Simulation summary

otherwise clean Si(001)-(2×1) surface, band of the Si-H stretch of SiH bonded to three Si (one mode per cell) at the reacting site after the step SiH2* → SiH* + H* (bridging neighbouring atoms of two dimers in one row (Si and Ge)), cell area 2.4 nm² by GGA-PBEsol (remark: the product may have lower forms) -> wave number (harmonic) 2091 1/cm
4H-silicon carbide, arsenic–magnesium defect pair (As_Si–Mg_Si), 4H polytype, charge +1, Cs symmetry, local vibrational mode: the highest of 4, mostly of atoms other than the defect's Mg, in a phonon gap by RPBE at r²SCAN's lattice (remark: its lab check passed, but had no case like this) -> wave number within the harmonic approximation 685 1/cm
hydroxylated α-Al2O3(0001) surface with 15.3 bridging OH groups per nm², band of the bend of CH bonded to two C and Hf (mixed with the C-C stretch of CH bonded to two C and Hf; the highest in wavenumber of 8 such; one mode per cell) at the reacting site after the step O-H* + Hf(MeCp)2Me(OMe) → O-Hf(MeCp)2(OMe)* + CH4, cell area 1.4 nm² by r²SCAN+rVV10 (remark: such values missed their lab check in r2SCAN+rVV10; the product may have lower forms) -> wave number (harmonic) 1443 1/cm
(101) surface of α-cristobalite SiO2 with 4.9 Q³ silanols/nm², band of the bend of CH bonded to two C and Hf (mixed with the C-C stretch of CH bonded to two C and Hf; the 3rd highest in wavenumber of 5 such; 2 modes per cell) at the reacting site after the step O-H* + Hf(MeCp)2Me(OMe) → O-Hf(MeCp)2(OMe)* + CH4, cell area 1.6 nm² by r²SCAN+rVV10 (remark: such values missed their lab check in r2SCAN+rVV10; the product may have lower forms) -> harmonic band position averaged over modes with intensities as weights 954 1/cm
GaN(10-10) fully covered with Ga–OH and N–H groups (one adsorbate per top-layer Ga or N), band of the torsion of OH bonded to Ga (mixed with the skeletal bend at NH bonded to three Ga; 6 modes per cell), cell area 1.0 nm² by r²SCAN+rVV10 (remark: less sure, as it couples to atoms that were held) -> harmonic band position averaged over modes with intensities as weights 496 1/cm, harmonic wavenumber after deuteration (H → D) 420 1/cm
gaseous CuClBr, name: bromochlorocopper by ωB97X-D3(BJ) -> vibrational wavenumber in the harmonic approximation (mode 1 out of 4, lowest first) 22 1/cm, vibrational wavenumber in the harmonic approximation (mode 2 out of 4, lowest first) 40 1/cm, vibrational wavenumber in the harmonic approximation (mode 3 out of 4, lowest first) 276 1/cm, vibrational wavenumber in the harmonic approximation (mode 4 out of 4, lowest first) 471 1/cm
H-terminated Ge(100)-(2×1) (one H per dimer atom), band of the Ge-H stretch of GeH bonded to three Ge (8 modes per cell), cell area 1.3 nm² by r²SCAN+rVV10 -> harmonic band position averaged over modes with intensities as weights 2062 1/cm, anharmonic wavenumber ν̃_anh (Morse approximation) 1979 1/cm, harmonic wavenumber after deuteration (H → D) 1468 1/cm
β-Si3N4(0001) covered with NH2 (6.0 nm⁻²) and NH (6.0 nm⁻²), band of the rock of CH2 bonded to C and Si (mixed with the rock of CH3 bonded to C; the higher in wavenumber of 2 such; one mode per cell) at the reacting site after the step N-H* + Si(nPr)Cl3 → N-Si(nPr)Cl2* + HCl, cell area 1.5 nm² by GGA-PBEsol (remark: such values missed their lab check in r2SCAN+rVV10; the product may have lower forms) -> wave number (harmonic) 787 1/cm
baddeleyite (zirconia), niobium–silicon defect pair (Nb_Zr–Si_Zr), charge -1, C1 symmetry, local vibrational mode: the highest of 2, mainly a stretch of O-Si by HSE06 at r²SCAN's lattice (remark: its lab check passed, but had no case like this) -> wave number within the harmonic approximation 946 1/cm
OH-covered monoclinic HfO2(-111) (2.3 terminal OH nm⁻², 2.3 bridging OH nm⁻²), band of the Zn-O stretch of O bonded to two Hf and Zn (mixed with the motion of the slab's own bonds; 2 modes per cell) at the reacting site after the step O-H* + ZnEt2 → O-ZnEt* + C2H6, cell area 1.3 nm² by GGA-PBEsol (remark: such values missed their lab check in r2SCAN+rVV10; the product may have lower forms; less sure, as it couples to atoms that were held) -> harmonic band position averaged over modes with intensities as weights 668 1/cm
clean AlAs(110), gain peak (mostly the symmetric C-H stretch of CH3 bonded to C) in the infrared difference spectrum (after less before, reacting groups only, field normal to the surface, 20 cm-1 line width) of the step AsH2C(CH3)3(g) → AsHC(CH3)3* + H* (at two bonded surface atoms (bare Al and bare As)), cell area 1.4 nm² by r²SCAN+rVV10 (remark: the product may have lower forms) -> wave number (harmonic) 2988 1/cm
AlN(10-10) fully covered with Al–NH2 and N–H groups (one adsorbate per top-layer Al or N), band of the scissor of NH2 bonded to Al (one mode per cell) at the reacting site after the step N-H* + Hf(NEtMe)4 → N-Hf(NEtMe)3* + HNEtMe, cell area 0.9 nm² by GGA-PBEsol (remark: the product may have lower forms) -> wave number (harmonic) 1491 1/cm